- AlCrSi (Fdd2): DFT-r2SCAN second-order elastic constant C11 360 GPa, second-order elastic constant C12 110 GPa, second-order elastic constant C13 42.5 GPa, second-order elastic constant C22 413 GPa, second-order elastic constant C23 54.7 GPa, second-order elastic constant C33 333 GPa
- FeCoS2 (Aem2): r²SCAN+rVV10 second-order elastic constant C44 17.6 GPa, second-order elastic constant C55 15.2 GPa, second-order elastic constant C66 45.1 GPa
- AgGaGeS4 (P1): DFT-r2SCAN second-order elastic constant C11 79.6 GPa, second-order elastic constant C12 22.2 GPa, second-order elastic constant C13 21.4 GPa, second-order elastic constant C22 55.3 GPa, second-order elastic constant C23 15.3 GPa, second-order elastic constant C33 65.2 GPa
- Pd4Ag3CaO12 (Im-3): DFT-r2SCAN second-order elastic constant C11 257 GPa, second-order elastic constant C12 164 GPa, second-order elastic constant C44 62.7 GPa